First-principles data

With r2SCAN+rVV10, we obtain for the (010) surface of In2Al [Fddd] (9.7 Å film) (remark: doubtful: it includes the strain energy of another functional's geometry) a surface energy of 0.66 J/m².
Calculations on a ReRb2Br6(1 1 0) slab [Fm-3m] (11.1 Å film) with PET-OMat-S (machine-learned potential) (remark: not the ground state) yield a surface energy of 0.06 J/m².
With MACE-MPA-0 (machine-learned potential), we obtain for a Ba2NaO6I(1 1 0) slab [Fm-3m] (11.7 Å film) a surface energy of 0.89 J/m².
With r2SCAN+rVV10, we obtain for an ordered Cd0.5Hg0.5Te(11-20) slab [P3m1] (6.9 Å film) (remark: doubtful: it includes the strain energy of another functional's geometry) a surface energy of 0.29 J/m².
With DFT-LDA, we obtain for an ordered HgSe0.6Te0.4(0 1 0) slab [Imm2] (11.1 Å film) (remark: doubtful: it includes the strain energy of another functional's geometry) a surface energy of 0.31 J/m².
With vdW-DF-cx, we obtain for a Pd4Pt4Fe(1 0 0) slab [I4/mmm] (8.2 Å film) (remark: doubtful: it includes the strain energy of another functional's geometry) a surface energy of 2.59 J/m².
Calculations on an AlIn2As2Sb(0 1 0) slab [Cm] (4.3 Å film) with GGA-PBEsol yield a surface energy of 0.47 J/m².
With SevenNet-l3i5 (machine-learned potential), we obtain for an Al2ScLaO6(1 0 0) slab [Imm2] (5.3 Å film) (remark: doubtful: the cells may differ in a second way, such as a distortion that only some of them made, so their differences needn't come from the stated change) a surface energy of 0.95 J/m².
Calculations on a CaAs2(0 0 1) slab [Pnma] (20.7 Å film) with r2SCAN+D3(BJ)+SOC (remark: doubtful: it includes the strain energy of another functional's geometry) yield a surface energy of 0.93 J/m².
With r²SCAN, we obtain for a Sn6MgBa2(10-10) slab [P-3m1] (6.0 Å film) a surface energy of 0.41 J/m².
With r²SCAN, we obtain for the (010) surface of Ba3Sc2Bi4 [C2/m] (9.9 Å film) a surface energy of 0.65 J/m².
Calculations on a Nb4Ta3(1 1 0) slab [I4/mmm] (4.6 Å film) with GGA-PBEsol yield a surface energy of 2.45 J/m².